Computed values

Task: estimate the DFT (PBEsol) result for Cl5 Li1 Sn2 (P1).
Answer: average electron effective mass 0.65 m0

Q: What does r2SCAN meta-GGA give for a substitutional Se impurity at the Te site (Se_Te) in A15 Nb3Te (x_Se = 25%)?
A: The density of states within about 0.4 eV of the Fermi energy is 0.523 states/eV per atom.

Q: What does GAM give for a substitutional Nb impurity at the Sn site (Nb_Sn) in wurtzite-stannite Cu2ZnSnS4 (substitution level 1/4)?
A: The net spin magnetization integrated over the cell is 1.003 Bohr magnetons and the maximum site-projected spin moment is 0.774 Bohr magnetons.

Q: What does r2SCAN+SOC give for Hg1 S2 Tl4 (P-1) (remark: doubtful)?
A: The average electron effective mass is 0.23 m0.

Task: estimate the r2SCAN meta-GGA result for Cd5 S1 Se1 Te3 (R3m).
Answer: average electron effective mass 0.10 m0

Q: What does r2SCAN meta-GGA give for Ti6N (P-31m)?
A: The density of states within about 0.4 eV of the Fermi energy is 0.823 states/eV per atom.

Q: What does EV93 give for the (10-10) face of Au1 Bi2 Sb1 (R-3m) (film 3.7 angstroms in thickness) (remark: doubtful)?
A: The density of states within about 0.2 eV of the Fermi energy is 0.453 states/eV per atom.

Q: What does HSE06 hybrid DFT give for Bi2 F8 Zn1 (C2/m)?
A: The mean atomic volume is 14.8 A^3/atom.

Q: What does optB86b-vdW give for a substitutional Pb impurity at the Ta site (Pb_Ta) in Ta2GaC MAX phase (P63/mmc) (substitution level 1/16) (remark: doubtful: it includes the strain energy of another functional's geometry)?
A: The ΔE_sub is 5.10 eV.

Task: estimate the DFT-LDA result for a (001)-oriented slab of Ca1 Pd2 Sn1 (thickness: approx. 11 Å, indexing: ordered cell, substitution: Mg for outermost Ca).
Answer: density of states within about 0.2 eV of the Fermi energy 0.434 states/eV per atom

Q: What does DFT-LDA give for P1 Se1 Si1 Te1 Y4 (P2/m)?
A: The density of states within about 0.4 eV of the Fermi energy is 0.282 states/eV per atom.

Q: What does DFT (PBEsol) give for a substitutional Hf impurity at the Sc site (Hf_Sc) in Au1 Ba1 Sc1 (P4/nmm) (substitution level 1/8)?
A: The density of states within about 0.4 eV of the Fermi energy is 1.206 states/eV per atom.